Simulation summary

HSE12s run on tetragonal CuNi2Co in P4/mmm, No. 123 (remark: doubtful: the cells may be in different spin or electronic states, so their differences needn't come from the stated change) finished: density of states within about 0.2 eV of the Fermi level = 0.279 states/eV per atom, spin polarisation near the Fermi level = -27.54 %, largest spin moment on one atom = 2.031 μB
HISS run on Ge6SnSe8, isolated sheet finished: electron affinity = 4.7 eV
hybrid DFT (HSE06) run on trigonal Zn2Rh3Zr in P-3m1, No. 164, neutral Rh-on-Zn antisite defect (Rh_Zn) (site 3 of 3), periodic cell with 36 atoms finished: density of states within about 0.4 eV of the Fermi level = 0.361 states/eV per atom
DFT-PBEsol run on HfTa2WC4 in Cm finished: transverse speed of sound in a polycrystal = 3.901 km/s, elastic Debye temperature = 578.0 K
HSEsol run on rhombohedral Zn2AgSc4Mg(11-20) slab in R-3m, No. 166, slab thickness = 11.9 Å finished: work function = 3.9 eV
DFT (r2SCAN) run on monoclinic LaBa3O4 in C2/m, No. 12 finished: shortest distance between two atoms = 2.500 Å
HSE06+D3(BJ) run on orthorhombic OsCl4 in Cmmm, No. 65, Bi-on-Os substitution (Bi_Os), sublattice concentration 1/6 (remark: doubtful) finished: calculated widest gap near the Fermi level = 0.541 eV
hybrid DFT (HSE06) run on CaY2Se4 in P2/m finished: calculated widest gap near the Fermi level = 2.014 eV, calculated gap between filled and empty levels = 2.014 eV